DFT results

- reconstructed clean β-Si3N4(0001), one impact of a neutral 50 eV Ar atom, incident at 30° from the normal, on a line that passes 0.99 Å from N 1.7 Å below the top and 1.98 Å from Si 1.9 Å below the top, slab at 0 K, at the moment of the greatest force on the projectile: r²SCAN molecular dynamics (remark: one trajectory, not a mean) projectile force F_proj 40.8 eV/Å, distance r from the incident particle to the nearest Si atom 1.54 angstrom, vertical distance of the projectile below the host's top atom (negative above it) 1.20 angstrom, projectile's kinetic energy 14.85 eV